Computed values

| crystal | symmetry | system | theory | remark | formation energy from the elements [eV per atom] |
|---|---|---|---|---|---|
| Hf3TiBi2As2 | P-3m1 | P-3m1 order with 50% unlike pairs | r2SCAN+SOC | doubtful: it includes the strain energy of another functional's geometry | -0.71 |